Simulation summary

compound	space group	case	theory	remark	result
Al₂Sc	Fd3̄m	v_{Al}	RPBE + dilute-defect thermodynamics	the same calculation in r2SCAN missed its lab check on diffusion in compounds	E_f^eff (300 °C, stoichiometric) 1.39 eV; effective defect formation energy E_f,eff from the local Arrhenius slope of concentration at 300 °C, off-stoichiometric with 0.2 at.% excess Al 1.85 eV; effective defect formation energy E_f,eff from the local Arrhenius slope of concentration at 300 °C, off-stoichiometric with 0.2 at.% excess Sc 0.93 eV
Pt₂Al₃	P3̄m1	v_{Pt}	RPBE + dilute-defect thermodynamics	the same calculation in r2SCAN missed its lab check on diffusion in compounds	E_f^eff (300 °C, stoichiometric) 1.40 eV; effective defect formation energy E_f,eff from the local Arrhenius slope of concentration at 300 °C, off-stoichiometric with 0.2 at.% excess Al 0.43 eV; effective defect formation energy E_f,eff from the local Arrhenius slope of concentration at 300 °C, off-stoichiometric with 0.2 at.% excess Pt 2.77 eV